Crystal & Symmetry & System & Functional & Remark & Energy of formation [eV per atom] & measured \\
\hline
Al$_2$CrNb$_3$C$_2$ & P3m1 & - & r2SCAN meta-GGA & - & -0.5 & - \\
HfNa$_2$Cl$_4$Br$_2$ & C2/m & - & HSE06 hybrid DFT & - & -1.8 & - \\
WScN$_3$ & R3c & - & RPA@r2SCAN & - & -0.9 & - \\
Cd$_2$MgTe$_3$ & C222 & ordered C222 structure with 13% unlike-atom pairs & PET-MAD-S 1.6 (machine-learned potential) & - & -0.6 & - \\
TcRb$_2$F$_6$ & P$\bar{3}$m1 & - & PET-MAD-S 1.6 (machine-learned potential) & - & -2.7 & - \\
Al2TeSe & P-6m2 & - & rev-vdW-DF2 & - & -0.5 & - \\
GaIn$_4$As$_3$Sb$_2$ & Imm2 & - & HSE06 hybrid DFT & doubtful: it includes the strain energy of another functional's geometry & 0.0 & - \\
Al$_4$Ga$_3$NiCa$_2$ & P$\bar{4}$m2 & - & r2SCAN meta-GGA & - & -0.4 & - \\
Ti5Pd2 & I4/mmm & - & PET-OMat-S (machine-learned potential) & - & -0.3 & - \\
Al$_5$CuIrMo & P3m1 & - & r2SCAN meta-GGA & - & -0.4 & - \\
Sn$_2$Ru$_2$Sr & I4/mmm & - & DFT-LDA & - & -0.2 & - \\
MnTl$_2$SiSe$_4$ & I$\bar{4}$2m & - & r2SCAN meta-GGA & - & -0.7 & - \\
Pb$_4$TiZr$_4$Sc & P4/m & - & HSE06 hybrid DFT & - & -0.3 & - \\
CuSbSe & Pmn2$_1$ & - & DFT (PBEsol) & - & -0.1 & - \\
Sc2Ti2PSb & I4mm & - & HSE06 hybrid DFT & doubtful: it includes the strain energy of another functional's geometry & -1.0 & - \\
Ca$_4$N$_2$HBr & R$\bar{3}$m & - & HSE06 hybrid DFT & doubtful: it includes the strain energy of another functional's geometry & -1.1 & - \\
In$_4$AuNi$_3$Sr$_4$ & Pm & - & optPBE-vdW & doubtful: it includes the strain energy of another functional's geometry & -0.4 & - \\
GePoTe & P2$_1$/m & - & rMS-RPBEl & doubtful: it includes the strain energy of another functional's geometry & 0.1 & - \\
LaZn$_2$Si$_2$ & P4/mmm & - & DFT (PBEsol) & - & -0.4 & - \\
Ni$_2$CeMgP$_2$ & P$\bar{3}$m1 & - & r2SCAN meta-GGA & - & -1.0 & - \\
GaCuU & P6$_3$/mmc & - & SevenNet-0 (machine-learned potential) & - & -0.1 & - \\
Hg4Ag3 & I4/mmm & - & PET-OMAD-S (machine-learned potential) & - & 0.0 & Hg4Ag3 (phase not stated): formation enthalpy -0.7 kcal/mol \\
Sn$_2$FeSrGe & I4mm & - & PET-OMat-S (machine-learned potential) & - & -0.3 & - \\
CuRuTi & Cmcm & - & r2SCAN meta-GGA & - & -0.4 & - \\